According to DFT-PBEsol, the (110) face of zinc-blende SiGe (F$\bar{4}$3m) (d$_{slab}$ = 3.9 Å, hydrogen termination) has an electron affinity χ of 2.89 eV.